crystal; system; theory; remark; result
N on Si's site with added H near the interface of SiO2 on Si(001) (model 2); 0.8 Å into the amorphous SiO2 from interface 1; HSE06; "one site in one model; this method missed its lab check"; isotropic N-14 hyperfine coupling of the atom with the most spin (charge state -1) 25.6 MHz
O interstitial defect near the Al₂SiO₅–GaN(0001) interface; 5.4 Å into the GaN from interface 2, the N face, (000-1), of GaN against Al2SiO5, bonded to 4 Ga at charge +2, bonded to 3 Ga at charge -2; HSE06; "one site in one model; the defect moves or rebonds away from this site; this method missed its lab check"; isotropic N-14 hyperfine coupling of the atom with the most spin (charge state +1) 28.0 MHz
V_Ga-H complex near the interface of SiO₂ on polar GaN faces; 3.3 Å into the GaN from interface 1, the Ga face, (0001), of GaN against SiO2; HSE06; "one site in one model; a broken-symmetry spin state; this method missed its lab check"; isotropic N-14 hyperfine coupling of the atom with the most spin (charge state +1) 30.6 MHz
nitrogen substituting for oxygen together with added hydrogen near the amorphous SiO₂/amorphous InGaZnO₄ interface; 6.5 Å into the amorphous InGaZnO4 from interface 1; HSE06; "one site in one model; the passivant doesn't stay bonded at the defect; this method missed its lab check"; isotropic N-14 hyperfine coupling of the atom with the most spin (charge state +5) 57.5 MHz
N on O's site near the interface of Al2O3 on Al0.25Ga0.75N(0001); 4.5 Å into the amorphous Al2O3 from interface 2, the N face, (000-1), of Al0.25Ga0.75N against Al2O3, at a site bonded to 3 Al; HSE06; "one site in one model; this method missed its lab check"; isotropic N-14 hyperfine coupling of the atom with the most spin (charge state +1) 20.7 MHz
nitrogen substituting for oxygen together with added hydrogen near the amorphous HfO₂/amorphous In₂O₃ interface; 0.6 Å into the amorphous In2O3 from interface 1; HSE06; "one site in one model; the passivant doesn't stay bonded at the defect; its depth differs with its charge; this method missed its lab check"; isotropic N-14 hyperfine coupling of the atom with the most spin (charge state +4) 29.3 MHz
an O vacancy with 2 N in place of 2 O beside it near the interface of amorphous HfO2 on amorphous InGaZn4O7; 0.2 Å into the amorphous HfO2 from interface 1; HSE06; "one site in one model; involves a charge at which two N have bonded as N2 or its anion; the defect moves or rebonds away from this site; its depth differs with its charge; this method missed its lab check"; isotropic N-14 hyperfine coupling of the atom with the most spin (charge state +5) 14.1 MHz
•N≡Si2Ga dangling bond with an added F, near the interface of Si₃N₄ on polar-face Al₀.₂₅Ga₀.₇₅N; 1.4 Å into the amorphous Si3N4 from interface 1, the metal face, (0001), of Al0.25Ga0.75N against Si3N4; HSE06; "one site in one model; the passivant doesn't stay bonded at the defect; the defect moves or rebonds away from this site; this method missed its lab check"; isotropic N-14 hyperfine coupling of the atom with the most spin (charge state -1) 28.8 MHz
near-interface N_O in an a-Al₂O₃/a-InGaZn₄O₇ stack; 0.8 Å into the amorphous Al2O3 from interface 1, at a site bonded to 2 Al + 1 Zn; HSE06; "one site in one model; this method missed its lab check"; isotropic N-14 hyperfine coupling of the atom with the most spin (charge state 0) 26.0 MHz
silicon dangling bond bonded to three C with N substituted for the silicon atom, near the interface of Al₂O₃ on 4H-SiC(0001); 0.9 Å into the 4H-SiC from interface 1, the Si face, (0001), of 4H-SiC against Al2O3; HSE06; "one site in one model; this method missed its lab check"; isotropic N-14 hyperfine coupling of the atom with the most spin (charge state +1) 49.9 MHz